Computed values

crystal & case & method & remark & result \\
\hline
one Cs atom on suspended single-layer 1H-TaS2 with two vertically aligned S vacancies, one per face & TS for passing through the sheet & rev-vdW-DF2 & - & distortion energy of the sheet 3.18 eV \\
amorphous In-Ga-Zn oxide (In:Ga:Zn = 3:1:2) & O atom (bonded to 3 In and 1 Zn; to 2 In and 1 Zn without the defect; 2.96 Å from the defect) at interstitial H (charge -1; as H on metal; nearest metals In at 1.7 Å, In at 3.1 Å, In at 3.3 Å, Ga at 3.6 Å and Zn at 3.7 Å) & HSE06 on r²SCAN geometries & such values missed their lab check; a learned potential made the glass; usually not the lowest form at this charge & ¹⁷O quadrupole coupling C_Q (eQV_zz/h) -3.58 MHz \\